First-principles data

dissociative (e,2e) reaction of gas-phase InH2(AsH3) leading to neutral InH(AsH3) and the H⁺ ion
functional: ωB97M-V//ωB97X-D3(BJ)
remark: not checked against measurements
thermodynamic energy threshold E_thr at 0 K: 15.00 eV

elementary step SiClOCH(CH3)2* + * → SiOCH(CH3)2* + Cl* on C54-TiSi2(111) with Si termination
functional: harmonic transition-state theory on RPBE//rev-vdW-DF2
base-10 logarithm of the forward reaction rate constant in s⁻¹ at 200 °C: 4.2
base-10 logarithm of the forward reaction rate constant in s⁻¹ at 300 °C: 5.7
base-10 logarithm of the forward reaction rate constant in s⁻¹ at 400 °C: 6.7
300 °C reverse rate constant per site at unit coverages, log10(k/s⁻¹): 9.5

CoCp2 adsorbed on Mo(110), with half a layer of O in threefold hollows (2×1), intact molecule, surface coverage 0.89 nm^-2
functional: r2SCAN+rVV10
d_min(C_ads···Mo_surf), nonbonded: 3.18 Å
largest change in cobalt-carbon bond length on adsorption: -0.088 Å
largest change in C-C bond length on adsorption: 0.024 Å

B2Zr (space group #191), Ni-for-B substitution (NiB)
functional: r2SCAN meta-GGA
remark: not checked against measurements; may not be converged with the cell's size
Ni impurity formation energy, referenced to bulk Ni and bulk B: 1.93 eV

Au (space group Fm-3m), Zn on Au's site at the intrinsic stacking fault on (111)
functional: r2SCAN (VASP)
relaxation volume at a bulk-like site far from the fault plane: -3.0 Å^3

gaseous SeH(OiPr), name: hydrido(isopropoxo)selenium
functional: ωB97X-D3(BJ)
Se partial atomic charge (Hirshfeld): 0.07 e
Hirshfeld partial charge on the terminal hydrogen bound to the central selenium: 0.03 e
q_Hirshfeld(OiPr): -0.11 e

gas-phase oxidative addition Pt(CH3)2(cod) + HI → PtH(CH3)2(cod)I, cod: 1,5-cyclooctadiene
functional: PW6B95-D3(BJ)//ωB97X-D3(BJ)
remark: the same calculation in ωB97M-V missed its lab check on transition metals' reaction enthalpies; a species has a lower, rearranged form; the path may end in a higher isomer of the product
Δ_rH(298 K): -36.2 kJ/mol

indium cluster (n = 6) on a bare alpha-phase Al2O3(0001) substrate, lowest total energy among the structures sampled, no cluster-surface reaction
functional: HSE06+D3(BJ)//r2SCAN+rVV10
remark: the same calculation in r2SCAN+rVV10 missed its lab check; the flat form isn't level
binding energy per atom relative to isolated adatoms (positive = bound): 0.57 eV
cohesive energy per atom of the adsorbed cluster, including its bonding to the surface, vs. free atoms (positive = bound): 2.31 eV
fragmentation energy into adsorbed clusters of 4 and 2 atoms: 0.68 eV

amorphous In-Ga-Zn-O (In:Ga:Zn = 3:2:1), O atom (bonded to 1 In and 2 Ga; 3.72 Å from the defect) at an O vacancy (charge +2; the missing O was bonded to 2 In and 1 Ga; nearest metals In at 2.0 Å, In at 2.4 Å, Ga at 2.6 Å, Ga at 3.0 Å and Ga at 3.4 Å)
functional: r2SCAN meta-GGA
remark: such values missed their lab check; a learned potential made the glass
¹⁷O NMR quadrupolar coupling parameter C_Q: 4.85 MHz
electric-field-gradient (EFG) asymmetry η: 0.51

coincidence interface of Rh(111) with Ti-terminated TiN(111), 16:13 coincidence cell, rotation angle 13.9°, TiN strained by -0.4% and -0.4%
functional: r2SCAN+rVV10
remark: the same calculation in r2SCAN missed its lab check; an idealized interface; its electronic or magnetic state is unsure
work of adhesion: 6.19 J m-2

diamond cubic Si (space group Fd-3m), vacancy of Si next to interstitial F, net spin 0 μB at charge +1 and 1 μB at charge 0
functional: HISS
remark: one vibration describes it poorly; such values missed their lab check
Huang–Rhys factor for lattice relaxation after the charge-state change 0 → +1, evaluated in charge state +1: 19
effective harmonic phonon energy of the q = +1 potential energy curve in the +1/0 configuration coordinate diagram: 16 meV
Huang–Rhys factor for lattice relaxation after the charge-state change +1 → 0, evaluated in charge state 0: 0.59
effective harmonic phonon energy of the q = 0 potential energy curve in the +1/0 configuration coordinate diagram: 12 meV
PL band width W(0 K) for electron capture by the +1 state: 0.07 eV
FWHM at 0 K of the luminescence from hole capture by a centre of charge 0: 0.05 eV

gas-phase reaction Mg(NMe2)2 + NH3 → Mg(NH2)(NMe2) + HNMe2
functional: PBE0-D3(BJ)
remark: not checked against measurements
ΔH_rxn at 298 K: -9.6 kJ/mol
entropy of reaction at 298 K and 1 bar: 31 J/(mol K)

monoclinic HfO2 (space group #14), Be-for-Hf substitution (BeHf), spin magnetic moments of 0 and 1 μB in charge states 0 and -1, respectively, metastable in charge state -1
functional: r2SCAN meta-GGA
remark: it has rearranged away from the named sites; the same atoms are lower as another defect; one charge is never the lowest (negative U); one vibration describes it poorly; such values missed their lab check
effective harmonic phonon energy of the q = 0 potential energy curve in the 0/-1 configuration coordinate diagram: 78 meV
Huang–Rhys factor for lattice relaxation after the charge-state change 0 → -1, evaluated in charge state -1: 120
effective harmonic phonon energy of the q = -1 potential energy curve in the 0/-1 configuration coordinate diagram: 31 meV

c-BN, Be-for-B substitution (BeB), charge state -1, free-carrier scattering neglected, defect concentration 1 × 10²⁰ cm⁻³
functional: r2SCAN + T-matrix and Boltzmann transport
remark: this method missed its lab check on dopants that give free carriers
mean phonon-defect scattering rate τ⁻¹ at 3 THz from the mass perturbation V_M alone: 0.00045 ns⁻¹
mean phonon-defect scattering rate τ⁻¹ at 4 THz from the mass perturbation V_M alone: 0.0015 ns⁻¹
mean phonon-defect scattering rate τ⁻¹ at 6 THz from the mass perturbation V_M alone: 0.0078 ns⁻¹
mean phonon-defect scattering rate τ⁻¹ at 8 THz from the mass perturbation V_M alone: 0.026 ns⁻¹
mean phonon-defect scattering rate τ⁻¹ at 12 THz from the mass perturbation V_M alone: 0.16 ns⁻¹
mean phonon-defect scattering rate τ⁻¹ at 16 THz from the mass perturbation V_M alone: 0.80 ns⁻¹

the reaction RuO(C6H6)* → Ru(C6H6)* + O* on Ru(10-15)
functional: r2SCAN+rVV10//rev-vdW-DF2
remark: the same calculation in rev-vdW-DF2 missed its lab check; a bond is so stretched that an adsorbate may be little more than its pieces; the barrier may be too low, as DFT didn't follow the whole path
E_TS − E_IS, with the adsorbed reactant as initial state: 0.28 eV

wz-AlN:Sr,Zr with 12.5% Sr and 12.5% Zr as percentages of all cation sites, zero pressure, one Al36Sr6Zr6N48 SQS
functional: r2SCAN+rVV10
volume per cation site: 24.02 Å^3
lattice parameter ratio c/a: 1.577
⟨u⟩: 0.3860

a-InGaZnO4 (cooling rate 270 K/ps), O atom (bonded to 2 In and 2 Zn; 2.66 Å from the defect) at interstitial H (charge -1; as a hydroxyl; nearest metals Zn at 2.6 Å, In at 2.7 Å, In at 2.7 Å, In at 2.7 Å and In at 2.9 Å)
functional: HSE06 on r2SCAN geometries
remark: such values missed their lab check; a learned potential made the glass; it may ionize in a larger cell; metals trap two of the electrons, and in HSE06 such forms are almost never as stable as charge +1
¹⁷O NMR quadrupolar coupling parameter C_Q: -1.05 MHz

polar orthorhombic Hf0.5Zr0.5O2 (space group 29) with cation-site Gd at 6.25% and compensating O vacancies on 1.56% of the O sublattice, ε_xx = ε_yy = -3% referred to the polar phase's (001) plane, this phase's own lowest-energy orientation, one SQS realization, Hf15Zr15Gd2O63
functional: DFT (PBEsol)
remark: not checked against measurements
energy referenced to the polar Pca21 film: -58.8 meV per formula unit

the gas-phase ion-pair formation e⁻ + ZnCl(OAc) → Zn(OAc)⁺ + Cl⁻ + e⁻
functional: ωB97M-V//ωB97X-D3(BJ)
remark: not checked against measurements
thermodynamic energy threshold E_thr at 0 K: 8.82 eV

w-AlN, Se-for-N substitution (SeN), charge state +1, free-carrier scattering neglected, defect concentration 1 × 10²⁰ cm⁻³, directionally averaged
functional: r2SCAN + T-matrix and Boltzmann transport
remark: this method missed its lab check on dopants that give free carriers
lattice thermal conductivity at room temperature with defect scattering from the mass difference only: 161 W/m·K

an isolated pair of neutral Kr and Sn atoms, lowest electronic state found, relative to the separate atoms
functional: scalar-relativistic ωB97M-V
remark: not checked against measurements
interaction potential at an internuclear distance of 1.3 Å: 68.08 eV
interaction potential at an internuclear distance of 1.4 Å: 47.34 eV
interaction potential at an internuclear distance of 1.5 Å: 32.99 eV
interaction potential at an internuclear distance of 1.6 Å: 22.99 eV
interaction potential at an internuclear distance of 1.8 Å: 11.15 eV
interaction potential at an internuclear distance of 2 Å: 5.384 eV

h-BN-like GaN with 8.33% B substitution on the cation sublattice, layers constrained to be planar, on a wurtzite-phase (0001) template at +2% epitaxial strain, single quasirandom Ga44B4N48 supercell
functional: HSE06 on r2SCAN+rVV10 geometries
remark: not checked against measurements
relative energy with respect to the wurtzite film: 414.6 meV per formula unit

an interstitial O2 molecule in amorphous In-Ga-Zn oxide (In:Ga:Zn = 3:1:1), at a site beside a void where it rests at charge 0 as a triplet O2 molecule, with O bonded to no metal, and O bonded to no metal, Fermi level at the conduction band minimum, against O2 gas
functional: HSE06 (relaxed in HSE06)
remark: a learned potential made the glass; not checked against measurements, and a related check on crystals missed; without dispersion; one site in one model
E_form, charge state 0: 0.89 eV
E_form, charge state -1: 1.03 eV
E_form, charge state -2: 0.84 eV

gas-phase dissociative ionization e⁻ + Mg(SMe)2 → Mg(SMe)⁺ + SMe + 2 e⁻
functional: B2GP-PLYP-D3(BJ)//ωB97X-D3(BJ)
remark: not checked against measurements
thermodynamic energy threshold E_thr at 0 K: 10.17 eV